Simulation summary

Ba₂HgS₂Br₂ (#12) by DFT (PBEsol) (remark: doubtful) => hole mass (harmonic mean over directions) 1.574 m_e
BaMg₂S₃ (#164) by DFT (PBEsol) => hole mass (harmonic mean over directions) 0.429 m_e, shear modulus (Hill average) 33.82 GPa, Young's modulus (Hill average) 86.01 GPa, elastic constant C11 97.45 GPa, elastic constant C12 42.81 GPa
MgMoO₄ (#15) by DFT (PBEsol) (remark: doubtful) => hole mass (harmonic mean over directions) 2.782 m_e
YCd₂SbO₆ (#146) by DFT (r2SCAN) => hole mass (harmonic mean over directions) 2.934 m_e
BeZnTe₂ (#156) by DFT (PBEsol) => hole mass (harmonic mean over directions) 0.300 m_e, shear modulus (Hill average) 30.05 GPa, Young's modulus (Hill average) 76.31 GPa, elastic constant C11 96.12 GPa, elastic constant C12 36.55 GPa
Na2CdSnSe2S2 (C2) by DFT (r2SCAN) => hole mass (harmonic mean over directions) 0.653 m_e, highest zone-centre vibration of the computed cell 339.1 cm⁻¹, energy of mixing from Na2CdSnS4 and Na2CdSnSe4 in the I-4 structure 2.087 meV/atom
CdY₂O₄ (#63) by HLE17 (remark: doubtful) => hole mass (harmonic mean over directions) 1.199 m_e
TlIn₃H₄S₄ (#1) by rVV10 => hole mass (harmonic mean over directions) 1.606 m_e, shear modulus (Hill average) 7.79 GPa, Young's modulus (Hill average) 19.90 GPa, highest zone-centre vibration of the computed cell 4265 cm⁻¹, energy of mixing from InHS and TlHS in the P-1 structure -3.882 meV/atom, Poisson's ratio (Hill average) 0.278
Ba₂RhVO₆ (#225) by TASK (remark: doubtful) => hole mass (harmonic mean over directions) 2.328 m_e
NaAlSiO4 (I-4) by DFT (PBEsol) (remark: doubtful) => hole mass (harmonic mean over directions) 5.555 m_e
PbGa₂Te₄ (#66) by MS0 => hole mass (harmonic mean over directions) 0.443 m_e
ZnMg₃SeTe₂S (#6) by r2SCAN+D4 => hole mass (harmonic mean over directions) 0.608 m_e, highest zone-centre vibration of the computed cell 329.8 cm⁻¹, energy of mixing from ZnMg3SeTe3 and ZnMg3SeS3 in the Pmm2 structure 22.64 meV/atom